compound & symmetry & functional & remark & result & measured \\
\hline
NaZn$_{4}$As$_{3}$ & R$\bar{3}$m, rhombohedral & r2SCAN+rVV10 & - & crystallographic density D$_{x}$ 5.33 g/cm^3; cohesive energy per atom 2.47 eV atom⁻¹ & - \\
Sr$_{4}$Mn$_{3}$O$_{10}$ & Cmce, orthorhombic & r2SCAN+U & - & formation energy -2.63 eV atom⁻¹ & - \\
Sm2VRh3Si4 & C222 & r²SCAN & 4f moments left out & magnetic moment 0.00 μB/atom & - \\
Li$_{3}$RuZn$_{2}$ & P4/mmm, tetragonal & r²SCAN & - & magnetic moment 0.00 μB/atom & - \\
Sc4OsBrCl3 & P-1 & HSEsol & - & formation energy -1.59 eV atom⁻¹ & - \\
LaAu$_{2}$GaSi & I4mm, tetragonal & r²SCAN & - & formation energy -0.72 eV atom⁻¹ & - \\
Fe$_{2}$HfBr$_{10}$ & C2/m, monoclinic & r2SCAN+rVV10 & - & ΔE for Br(s) release 0.51 eV per Br atom; mass fraction released as Br in the first step 7.3 % & - \\
VBr$_{3}$ & R$\bar{3}$c, rhombohedral & r2SCAN+U & - & formation energy -0.94 eV atom⁻¹ & VBr3 (BiI3 type, R-3): formation enthalpy -447 kJ/mol \\
beta-Ni$_{2}$P$_{2}$O$_{7}$ & - & r²SCAN & - & crystallographic density D$_{x}$ 4.21 g/cm^3; cohesive energy per atom 5.25 eV atom⁻¹ & density 4.1698 g/cm³ (β, single crystal, 853 K, X-ray density, high-temperature Weissenberg X-ray) \\
Rb$_{2}$ScGaF$_{6}$ & Fm$\bar{3}$m, cubic & r²SCAN & - & crystallographic density D$_{x}$ 3.69 g/cm^3; ΔE vs. competing phases 117 meV atom⁻¹; cohesive energy per atom 4.60 eV atom⁻¹ & - \\
BeCrF$_{4}$ & C2/c, monoclinic & r2SCAN+U+rVV10 & - & average volume per atom 12.6 A^3/atom & - \\
K7LiSi8 & Pa-3 & r²SCAN & - & crystallographic density D$_{x}$ 1.72 g/cm^3; ΔE vs. competing phases -16 meV atom⁻¹; cohesive energy per atom 2.98 eV atom⁻¹ & - \\